First-principles data

Within harmonic transition-state theory on r²SCAN+rVV10//rev-vdW-DF2, the reaction Cu(iPr-amd)* → Cu(CH3CH(CH2)NC(CH3)NCH(CH3)CH3)* + H* on Al-terminated θ-CuAl2(001) precovered with 0.5 iPr-amd per nm² (1.83 nm² cell, iPr-amd: N,N'-diisopropylacetamidinate) (remark: the same calculation in rev-vdW-DF2 missed its lab check on clean surfaces' barriers; the surface itself rearranges; may be too fast, as any rise to the separated fragments isn't counted) is found to have a lg(k_fwd/s⁻¹) at 200 °C of -2.0, a lg(k_fwd/s⁻¹) at 300 °C of 0.4, a lg(k_fwd/s⁻¹) at 400 °C of 2.2 and a log10 of the reactive sticking coefficient at 300 °C, neglecting site blocking by the layer of 0.0.

the reaction SiF(CH3)3* → SiF(CH3)2* + CH3* on W(110) was studied in harmonic transition-state theory on optB88-vdW//rev-vdW-DF2 (remark: the same calculation in rev-vdW-DF2 missed its lab check on barriers; a lower path, on which other bonds change too, may exist; only an estimate, as no saddle converged), where its lg(k_fwd/s⁻¹) at 200 °C equals -2.3, its lg(k_fwd/s⁻¹) at 300 °C equals 0.1, its lg(k_fwd/s⁻¹) at 400 °C equals 1.8, its log10(k_rev/s⁻¹) at 300 °C, per site at unit coverages equals -6.1 and its base-10 logarithm of the reactive sticking coefficient at 300 °C equals -10.6.